Calculated properties

HSE06@PBE run on MoS3Se3W2, sheet finished: calculated maximum gap around the Fermi energy = 2.281 eV, calculated electronic gap between occupied and empty levels = 2.281 eV
PBE+D3(BJ) run on Ga2In2SSe3 (P3m1, no. 156), substitutional Hg on the Ga site (next to 1 Ga and 3 Se), 1 in every 8 substituted (remark: doubtful: the moment doesn't fit the electron count, so bands are partly filled on this k-mesh) finished: calculated maximum gap around the Fermi energy = 0.427 eV, calculated electronic gap between occupied and empty levels = 0.000 eV